{"compound": "La₂IrNi₄Sb₃", "space_group": "P4̄m2, No. 115", "method": "LDA", "N(E) within ~0.4 eV of EF [states/eV per atom]": 0.915}